Computed values

compound & symmetry & system & method & remark & result & experimental value \\
\hline
SnGeSe4 & P2/m & sheet, 2 layers & vdW-DF-cx & - & energy of cleavage 0.3 J m-2 & - \\
ordered GaTe0.5Se0.5 & P-3m1 & two-dimensional crystal, number of layers: 1 & PBE+D3 & doubtful & EA 4.2 eV & - \\
ordered Ta0.25Nb0.75Se2 & P2/m & neutral selenium vacancy defect (Vac_Se) (site 4 of 4), 24-atom cell, chemical potentials of the pure elements & SevenNet-l3i5 (machine-learned potential) & - & energy of formation 2.6 eV & - \\
ordered Al0.75Ga0.25BNAs & P-6m2 & - & PBE+D3(BJ) & - & calculated band gap 0.0 eV & - \\
TiNbCN & P-1 & neutral titanium vacancy defect (Vac_Ti), 32-atom cell, chemical potentials of the pure elements & PET-MAD-S 1.6 (machine-learned potential) & - & energy of formation 4.5 eV & - \\
AuCu3Sn4 & C2/m & - & DFT (r2SCAN) & - & formation energy per atom 0.0 eV atom⁻¹ & - \\
chalcopyrite CuGaTe2 & I-42d & (110) surface, 4.3 Å film & DFT-PBE & - & ⟨dNN⟩ 2.559 Å; extent of the slab's atomic coordinates along the surface normal 2.882 Å; shortest interatomic distance 2.530 Å & - \\
Sc2ZrAs2Se2 & Pmmm & neutral selenium on the arsenic site (Se_As) (4-fold site), calculated in a cell of 28 atoms & DFT (LDA) & - & average DOS within approximately ±0.4 eV of the Fermi level 0.327 states/eV per atom & - \\
ordered In0.375Ga0.375Al0.25N & P3m1 & neutral gallium vacancy defect (Vac_Ga) (site 3 of 3), calculated in a cell of 48 atoms & DFT-PBEsol & doubtful: the moment doesn't fit the electron count, so bands are partly filled on this k-mesh & total magnetization of the cell 2.755 μB; largest atomic spin magnetic moment 0.492 μB & - \\
B4As3N & P-43m & - & DFT (LDA) & - & transverse sound velocity vt of the polycrystalline aggregate 5.479 km/s; Debye characteristic temperature from elastic data 803.5 K & - \\
Na2H6SnO6 & R-3 & two-dimensional crystal, number of layers: 1 & PBE+D3(BJ) & - & energy of cleavage 0.5 J m-2 & - \\
AlCl3 & C2/m & sheet, 1 layer & TPSS & - & EA 2.1 eV & - \\
SnSi4Ge2C3 & Cm & - & PET-OMAD-S (machine-learned potential) & - & K0 126 GPa & - \\
gamma-InSe & R3m & - & PBE+D3(BJ) & - & formation energy per atom -0.5 eV atom⁻¹ & formation enthalpy = -118 kJ/mol, or -0.6115 eV/atom (rhombohedral, 298 K) \\
GeBi2Te4 & R-3m & two-dimensional crystal, number of layers: 1 & DFT (LDA) & - & energy of cleavage 0.3 J m-2 & - \\
rhombohedral perovskite BiAlO3 & - & - & DFT-PBEsol & - & formation energy per atom -2.2 eV atom⁻¹ & - \\
Sn4Ge2Se3Te3 & Pm & bismuth-for-tellurium substitution (Bi_Te) (site 1 of 3), 1/6 substitution & r2SCAN+rVV10 & doubtful: it includes the strain energy of another functional's geometry & energy of substitution 0.9 eV & - \\
Al2NP & R3m & sulfur-for-phosphorus substitution (S_P), 1/7 substitution & DFT-PBE & doubtful: it includes the strain energy of another functional's geometry & energy of substitution -0.8 eV & - \\
ThSe3 & P2_1/m & - & rVV10 & doubtful & hole effective mass mh* harmonically averaged over directions 2.079 m0 & - \\
2H-WTe2 & P63/mmc & sheet, 2 layers & optB86b-vdW & - & EA 3.8 eV & - \\
SiP & C2/m & two-dimensional crystal, number of layers: 1 & rev-vdW-DF2 & - & ionization energy 6.1 eV & - \\
Sn5Sb (010) & Cm & film 9.1 angstroms in thickness & rev-vdW-DF2 & - & workfunction 4.3 eV & - \\
Sc2InN3 (110) & I4/mmm & film 4.6 angstroms in thickness & DFT (LDA) & - & ionization energy 4.2 eV & - \\
ordered PtGe0.5Si0.5 & Pmc2_1 & arsenic-for-germanium substitution (As_Ge), 1/8 substitution & DFT (r2SCAN) & - & average DOS within approximately ±0.4 eV of the Fermi level 0.249 states/eV per atom & - \\